{"compound": "In3AlAs2SbP", "space_group": "Cm", "method": "r2SCAN+rVV10", "ΔHf [eV per atom]": -0.34}